First-principles data

crystal; case; method; result
the reactant complex of the gas-phase ligand exchange Ga(C2H5)(CH3)2 + Al(CH3)3 → Ga(CH3)3 + Al(C2H5)(CH3)2; singlet; ωB97X-D3(BJ); "scissile Ga–C bond distance 1.98 angstrom; bond order (Mayer) of the Ga–C bond broken on going from reactants to products 1.05; scissile Al–C bond distance 2.13 angstrom; bond order (Mayer) of the Al–C bond broken on going from reactants to products 0.58; Ga–C separation for the bond created by the reaction 2.18 angstrom; MBO(Ga–C) for the bond formed during the reaction 0.55"
ligand-transfer intermediate in the gas-phase reaction GaH(CH3)2 + BH3 → GaH2(CH3) + BH2CH3; singlet state, after bond formation but before bond cleavage; ωB97X-D3(BJ); "scissile Ga–C bond distance 2.26 angstrom; bond order (Mayer) of the Ga–C bond broken on going from reactants to products 0.34; scissile B–H bond distance 1.32 angstrom; bond order (Mayer) of the B–H bond broken on going from reactants to products 0.47; Ga–H separation for the bond created by the reaction 1.73 angstrom; MBO(Ga–H) for the bond formed during the reaction 0.47"